PBEsol run on Mn2CoAl3 in P4/mmm finished: elastic constant C13 = 119.5 GPa, elastic constant C33 = 163.4 GPa, elastic constant C44 = 142.9 GPa, largest local magnetic moment (spin contribution) = 2.278 Bohr magnetons, VRH Poisson's ratio = 0.238, polycrystalline longitudinal elastic wave velocity v_l = 7.043 km/s
PBEsol run on W3CrSi2C6 in P3m1 finished: elastic constant C13 = 170.6 GPa, elastic constant C33 = 445.1 GPa, elastic constant C44 = 29.89 GPa, largest local magnetic moment (spin contribution) = 1.315 Bohr magnetons, VRH Poisson's ratio = 0.368, polycrystalline longitudinal elastic wave velocity v_l = 5.837 km/s
rVV10 run on Te2P2S in R-3m finished: elastic constant C13 = 20.01 GPa, elastic constant C33 = 45.55 GPa, elastic constant C44 = 15.27 GPa, VRH Poisson's ratio = 0.246
LDA run on MgZn2S2Se in I-4m2 finished: elastic constant C13 = 65.89 GPa, elastic constant C33 = 93.55 GPa, elastic constant C44 = 32.36 GPa, VRH Poisson's ratio = 0.357, polycrystalline longitudinal elastic wave velocity v_l = 5.205 km/s, transverse wave speed c_T in a polycrystalline solid = 2.452 km/s
HSE06 run on ZrAlC2 in P4/mmm finished: elastic constant C13 = 113.1 GPa, elastic constant C33 = 266.2 GPa, elastic constant C44 = 69.74 GPa, VRH Poisson's ratio = 0.291, polycrystalline longitudinal elastic wave velocity v_l = 7.864 km/s, transverse wave speed c_T in a polycrystalline solid = 4.269 km/s
r²SCAN run on Lu2SnSe in R-3m finished: elastic constant C13 = 46.32 GPa, elastic constant C33 = 109.7 GPa, elastic constant C44 = 56.50 GPa, VRH Poisson's ratio = 0.259, polycrystalline longitudinal elastic wave velocity v_l = 3.529 km/s, transverse wave speed c_T in a polycrystalline solid = 2.013 km/s
PBEsol run on SrAg2S2 in P-3m1 finished: elastic constant C13 = 44.79 GPa, elastic constant C33 = 102.5 GPa, elastic constant C44 = 22.81 GPa, VRH Poisson's ratio = 0.321, polycrystalline longitudinal elastic wave velocity v_l = 4.207 km/s, transverse wave speed c_T in a polycrystalline solid = 2.159 km/s
PBEsol run on Be2Zn3SSe4 in R3m finished: elastic constant C13 = 40.93 GPa, elastic constant C33 = 146.0 GPa, elastic constant C44 = 32.03 GPa, VRH Poisson's ratio = 0.285, polycrystalline longitudinal elastic wave velocity v_l = 5.036 km/s, transverse wave speed c_T in a polycrystalline solid = 2.764 km/s